## Al$_2$Y$_7$Te$_2$ (Imm2, #44)
r2SCAN meta-GGA results
net magnetic moment: 0.00 μB per atom

## Ga$_3$Co$_{13}$ (Amm2, #38)
r2SCAN meta-GGA results
net magnetic moment: 1.34 μB per atom